Computed values

Task: estimate the DFT (r2SCAN) result for vacancy-assisted K migration in RhAl (rhodium aluminide) (No. 221) (Al-substitutional, in a pair with V_Al, rich limits at Δμi = 0 or zero vacancy formation energy, whichever is reached first, without other compounds) (remark: this method missed its lab check; an upper bound; diffusion in real samples may be far faster).
Answer: Q with thermal equilibrium vacancies (Rh-rich limit) 2.03 eV and Q with thermal equilibrium vacancies (Al-rich limit) 3.81 eV

Task: estimate the DFT (r2SCAN) result for vacancy-assisted Bi migration in AlTiN2 (No. 141) (atomically ordered alloy, impurity substituting for nitrogen and paired with a vacant nitrogen site) (remark: this method missed its lab check; diffusion in real samples may be far faster).
Answer: activation energy of diffusion with equilibrium vacancies, referenced to N2 6.51 eV

Task: estimate the DFT (r2SCAN) result for Os migration by the vacancy mechanism in Mo3Al (Pm-3n) (on Mo's site, paired with a vacancy of Mo, rich limits set by the pure elements or spontaneous vacancies, ignoring other compounds) (remark: this method missed its lab check; an upper bound; diffusion in real samples may be far faster).
Answer: Q with thermal equilibrium vacancies (Mo-rich limit) 6.52 eV and Q with thermal equilibrium vacancies (Al-rich limit) 6.18 eV

Task: estimate the PBEsol on r2SCAN geometries result for vacancy-assisted Pt migration in IrSi (iridium monosilicide) (No. 62) (at an Ir lattice site with a paired Ir vacancy, cell axes ordered b < a < c, rich limits bounded by the pure elements or by spontaneously forming vacancies, no competing compounds included) (remark: the same calculation in r2SCAN missed its lab check; an upper bound; diffusion in real samples may be far faster).
Answer: Q with thermal equilibrium vacancies (Ir-rich limit) 4.92 eV and Q with thermal equilibrium vacancies (Si-rich limit) 3.47 eV

Task: estimate the DFT (r2SCAN) result for vacancy-assisted Zr migration in W (tungsten) (No. 223) (substitutional on the W site, paired with V_W) (remark: this method missed its lab check on differences between solutes).
Answer: Ea for diffusion, equilibrium cv 6.90 eV and activation energy of diffusion at a fixed vacancy concentration 3.14 eV

Q: What does PBEsol on r2SCAN geometries give for vacancy-assisted Bi migration in AlSc (No. 221) (solute Bi substituted for Sc plus an Sc vacancy as the starting pair, whose minimum-energy configuration has Bi on the Al site, rich conditions bounded by the pure elements or by vacancies forming spontaneously, ignoring competing phases) (remark: the same calculation in r2SCAN missed its lab check; the whole cell distorts, so it may depend on the cell's size; may not be converged with the cell's size; an upper bound; diffusion in real samples may be far faster)?
A: The Q with thermal equilibrium vacancies (Sc-rich limit) is 2.26 eV and the Q with thermal equilibrium vacancies (Al-rich limit) is 1.32 eV.

Task: estimate the RPBE on r2SCAN geometries result for vacancy-assisted Sb migration in TiRu (No. 221) (Ti-substitutional, in a pair with V_Ti, rich limits at Δμi = 0 or zero vacancy formation energy, whichever is reached first, without other compounds) (remark: the same calculation in r2SCAN missed its lab check; diffusion in real samples may be far faster).
Answer: Q with thermal equilibrium vacancies (Ru-rich limit) 4.18 eV and Q with thermal equilibrium vacancies (Ti-rich limit) 5.66 eV

Q: What does RPBE on r2SCAN geometries give for vacancy-assisted Fe migration in Pd2Si (palladium silicide) (No. 189) (Pd-substitutional, in a pair with V_Pd, rich limits at Δμi = 0 or zero vacancy formation energy, whichever is reached first, without other compounds) (remark: the same calculation in r2SCAN missed its lab check; a lower path may be missing; diffusion in real samples may be far faster)?
A: The Q with thermal equilibrium vacancies (Pd-rich limit) is 2.25 eV and the Q with thermal equilibrium vacancies (Si-rich limit) is 1.26 eV.

Task: estimate the optB86b-vdW on r2SCAN geometries result for vacancy-assisted La migration in HfC (hafnium monocarbide) (No. 225) (Hf-substitutional, in a pair with V_Hf, rich limits at Δμi = 0 or zero vacancy formation energy, whichever is reached first, without other compounds) (remark: the same calculation in r2SCAN missed its lab check; an upper bound; a lower path may be missing; diffusion in real samples may be far faster).
Answer: Q with thermal equilibrium vacancies (Hf-rich limit) 10.73 eV and Q with thermal equilibrium vacancies (C-rich limit) 9.31 eV

Task: estimate the PBEsol on r2SCAN geometries result for W migration by the vacancy mechanism in TaN (P-62m) (on Ta's site, paired with a vacancy of Ta, rich limits set by the pure elements or spontaneous vacancies, ignoring other compounds) (remark: the same calculation in r2SCAN missed its lab check; may not be converged with the cell's size; a lower path may be missing; diffusion in real samples may be far faster).
Answer: Q with thermal equilibrium vacancies (Ta-rich limit) 7.03 eV and Q with thermal equilibrium vacancies (N-rich limit) 4.34 eV

Task: estimate the PBEsol on r2SCAN geometries result for vacancy-assisted Ga migration in HfN (hafnium mononitride) (No. 225) (Hf-substitutional, in a pair with V_Hf, rich limits at Δμi = 0 or zero vacancy formation energy, whichever is reached first, without other compounds) (remark: the same calculation in r2SCAN missed its lab check; diffusion in real samples may be far faster).
Answer: Q with thermal equilibrium vacancies (Hf-rich limit) 5.39 eV and Q with thermal equilibrium vacancies (N-rich limit) 3.49 eV

Task: estimate the DFT (r2SCAN) result for vacancy-assisted Os migration in NbC (niobium monocarbide) (No. 225) (C-substitutional, in a pair with V_C, rich limits at Δμi = 0 or zero vacancy formation energy, whichever is reached first, without other compounds) (remark: this method missed its lab check; diffusion in real samples may be far faster).
Answer: Q with thermal equilibrium vacancies (Nb-rich limit) 2.34 eV and Q with thermal equilibrium vacancies (C-rich limit) 2.41 eV

Q: What does DFT (r2SCAN) give for Pd migration by the vacancy mechanism in RhSi (Pnma) (on Si's site, paired with a vacancy of Si, axes b < a < c, rich limits set by the pure elements or spontaneous vacancies, ignoring other compounds) (remark: this method missed its lab check; diffusion in real samples may be far faster)?
A: The Q with thermal equilibrium vacancies (Rh-rich limit) is 1.57 eV and the Q with thermal equilibrium vacancies (Si-rich limit) is 3.26 eV.

Q: What does DFT (r2SCAN) give for Cd migration by the vacancy mechanism in OsAl (Pm-3m) (on Al's site, paired with a vacancy of Al, rich limits set by the pure elements or spontaneous vacancies, ignoring other compounds) (remark: this method missed its lab check; an upper bound; diffusion in real samples may be far faster)?
A: The Q with thermal equilibrium vacancies (Os-rich limit) is 5.57 eV and the Q with thermal equilibrium vacancies (Al-rich limit) is 6.45 eV.

Task: estimate the optB86b-vdW on r2SCAN geometries result for vacancy-assisted Rh migration in NbN (niobium mononitride) (No. 187) (N-substitutional, in a pair with V_N, rich limits at Δμi = 0 or zero vacancy formation energy, whichever is reached first, without other compounds) (remark: the same calculation in r2SCAN missed its lab check; an upper bound; diffusion in real samples may be far faster).
Answer: Q with thermal equilibrium vacancies (Nb-rich limit) 4.33 eV and Q with thermal equilibrium vacancies (N-rich limit) 7.00 eV

Task: estimate the RPBE on r2SCAN geometries result for vacancy-assisted Fe migration in ZrC (zirconium monocarbide) (No. 225) (Zr-substitutional, in a pair with V_Zr, rich limits at Δμi = 0 or zero vacancy formation energy, whichever is reached first, without other compounds) (remark: the same calculation in r2SCAN missed its lab check; a lower path may be missing; diffusion in real samples may be far faster).
Answer: Q with thermal equilibrium vacancies (Zr-rich limit) 8.58 eV and Q with thermal equilibrium vacancies (C-rich limit) 7.71 eV

Q: What does PBEsol on r2SCAN geometries give for vacancy-assisted Re migration in TaSi2 (tantalum disilicide) (No. 180) (Ta-substitutional, in a pair with V_Ta, rich limits at Δμi = 0 or zero vacancy formation energy, whichever is reached first, without other compounds) (remark: the same calculation in r2SCAN missed its lab check; an upper bound; diffusion in real samples may be far faster)?
A: The Q with thermal equilibrium vacancies (Ta-rich limit) is 8.78 eV and the Q with thermal equilibrium vacancies (Si-rich limit) is 7.04 eV.

Task: estimate the DFT (r2SCAN) result for vacancy-assisted Ca migration in Ag (elemental silver) (No. 225) (substitutional on the Ag site, paired with V_Ag) (remark: this method missed its lab check on differences between solutes).
Answer: Ea for diffusion, equilibrium cv 1.22 eV and activation energy of diffusion at a fixed vacancy concentration 0.38 eV

Q: What does RPBE on r2SCAN geometries give for vacancy-assisted Mo migration in AuAl2 (purple gold) (No. 225) (Al-substitutional, in a pair with V_Al, rich limits at Δμi = 0 or zero vacancy formation energy, whichever is reached first, without other compounds) (remark: the same calculation in r2SCAN missed its lab check; may not be converged with the cell's size; a moment differs between the k-meshes; diffusion in real samples may be far faster)?
A: The Q with thermal equilibrium vacancies (Au-rich limit) is 1.80 eV and the Q with thermal equilibrium vacancies (Al-rich limit) is 2.43 eV.

Q: What does optB86b-vdW on r2SCAN geometries give for vacancy-assisted Sc migration in ZrB2 (zirconium diboride) (No. 191) (Zr-substitutional, in a pair with V_Zr, rich limits at Δμi = 0 or zero vacancy formation energy, whichever is reached first, without other compounds) (remark: the same calculation in r2SCAN missed its lab check; may not be converged with the cell's size; diffusion in real samples may be far faster)?
A: The Q with thermal equilibrium vacancies (Zr-rich limit) is 11.41 eV and the Q with thermal equilibrium vacancies (B-rich limit) is 8.25 eV.

Q: What does DFT (r2SCAN) give for vacancy-assisted Hf migration in VN (vanadium mononitride) (No. 187) (at a V lattice site with a paired V vacancy, rich limits bounded by the pure elements or by spontaneously forming vacancies, no competing compounds included) (remark: this method missed its lab check; a structure wasn't relaxed in its final electronic state; diffusion in real samples may be far faster)?
A: The Q with thermal equilibrium vacancies (V-rich limit) is 6.45 eV and the Q with thermal equilibrium vacancies (N-rich limit) is 3.74 eV.

Task: estimate the PBEsol on r2SCAN geometries result for Cd migration by the vacancy mechanism in V2N (P-31m) (on V's site, paired with a vacancy of V, rich limits set by the pure elements or spontaneous vacancies, ignoring other compounds) (remark: the same calculation in r2SCAN missed its lab check; diffusion in real samples may be far faster).
Answer: Q with thermal equilibrium vacancies (V-rich limit) 5.39 eV and Q with thermal equilibrium vacancies (N-rich limit) 3.70 eV

Task: estimate the PBEsol on r2SCAN geometries result for Mn migration by the vacancy mechanism in Nb4N3 (I4/mmm) (on Nb's site, paired with a vacancy of Nb, rich limits set by the pure elements or spontaneous vacancies, ignoring other compounds) (remark: the same calculation in r2SCAN missed its lab check; diffusion in real samples may be far faster).
Answer: Q with thermal equilibrium vacancies (Nb-rich limit) 5.40 eV and Q with thermal equilibrium vacancies (N-rich limit) 3.36 eV

Task: estimate the optB86b-vdW on r2SCAN geometries result for vacancy-assisted Ir migration in Ta2C (tantalum hemicarbide) (No. 164) (Ta-substitutional, in a pair with V_Ta, rich limits at Δμi = 0 or zero vacancy formation energy, whichever is reached first, without other compounds) (remark: the same calculation in r2SCAN missed its lab check; diffusion in real samples may be far faster).
Answer: Q with thermal equilibrium vacancies (Ta-rich limit) 7.42 eV and Q with thermal equilibrium vacancies (C-rich limit) 6.42 eV

Task: estimate the DFT (r2SCAN) result for vacancy-assisted Cd migration in RuSi (ruthenium monosilicide) (No. 221) (Si-substitutional, in a pair with V_Si, rich limits at Δμi = 0 or zero vacancy formation energy, whichever is reached first, without other compounds) (remark: this method missed its lab check; may not be converged with the cell's size; diffusion in real samples may be far faster).
Answer: Q with thermal equilibrium vacancies (Ru-rich limit) 2.47 eV and Q with thermal equilibrium vacancies (Si-rich limit) 2.74 eV

Q: What does optB86b-vdW on r2SCAN geometries give for In migration by the vacancy mechanism in MoC (P-6m2) (on Mo's site, paired with a vacancy of Mo, rich limits set by the pure elements or spontaneous vacancies, ignoring other compounds) (remark: the same calculation in r2SCAN missed its lab check; diffusion in real samples may be far faster)?
A: The Q with thermal equilibrium vacancies (Mo-rich limit) is 8.88 eV and the Q with thermal equilibrium vacancies (C-rich limit) is 8.43 eV.

Task: estimate the PBEsol on r2SCAN geometries result for vacancy-assisted Sn migration in AlTi2C (No. 194) (substitutional on the Al site, paired with V_Al) (remark: the same calculation in r2SCAN missed its lab check; diffusion in real samples may be far faster).
Answer: diffusion activation energy at the equilibrium vacancy concentration, bulk Al reference 3.75 eV

Q: What does RPBE on r2SCAN geometries give for vacancy-assisted Cd migration in TaC (tantalum monocarbide) (No. 225) (Ta-substitutional, in a pair with V_Ta, rich limits at Δμi = 0 or zero vacancy formation energy, whichever is reached first, without other compounds) (remark: the same calculation in r2SCAN missed its lab check; an upper bound; diffusion in real samples may be far faster)?
A: The Q with thermal equilibrium vacancies (Ta-rich limit) is 7.50 eV and the Q with thermal equilibrium vacancies (C-rich limit) is 7.09 eV.

Task: estimate the RPBE on r2SCAN geometries result for K migration by the vacancy mechanism in WC (P-6m2) (on W's site, paired with a vacancy of W, rich limits set by the pure elements or spontaneous vacancies, ignoring other compounds) (remark: the same calculation in r2SCAN missed its lab check; may not be converged with the cell's size; diffusion in real samples may be far faster).
Answer: Q with thermal equilibrium vacancies (W-rich limit) 7.88 eV and Q with thermal equilibrium vacancies (C-rich limit) 7.47 eV

Task: estimate the DFT (r2SCAN) result for vacancy-assisted Ir migration in TiB2 (titanium diboride) (No. 191) (Ti-substitutional, in a pair with V_Ti, rich limits at Δμi = 0 or zero vacancy formation energy, whichever is reached first, without other compounds) (remark: this method missed its lab check; may not be converged with the cell's size; diffusion in real samples may be far faster).
Answer: Q with thermal equilibrium vacancies (Ti-rich limit) 9.87 eV and Q with thermal equilibrium vacancies (B-rich limit) 6.51 eV

Task: estimate the DFT (r2SCAN) result for vacancy-assisted Sb migration in NiSi (nickel monosilicide) (No. 62) (at a Si lattice site with a paired Si vacancy, cell axes ordered b < a < c, rich limits bounded by the pure elements or by spontaneously forming vacancies, no competing compounds included) (remark: this method missed its lab check; an upper bound; diffusion in real samples may be far faster).
Answer: Q with thermal equilibrium vacancies (Ni-rich limit) 1.67 eV and Q with thermal equilibrium vacancies (Si-rich limit) 2.62 eV

Q: What does RPBE on r2SCAN geometries give for vacancy-assisted La migration in Cu (copper) (No. 225) (substitutional on the Cu site, paired with V_Cu) (remark: the same calculation in r2SCAN missed its lab check on differences between solutes)?
A: The Ea for diffusion, equilibrium cv is 0.93 eV and the activation energy of diffusion at a fixed vacancy concentration is -0.03 eV.